First-principles data

ScIn2Sb2As [P-6m2] by PBE+D3(BJ) → heat of formation -0.15 eV/atom